- surface made up of HO–Si–Si(NH)–F dimers: PBE strain plus steric repulsion energy 0.95 eV per dimer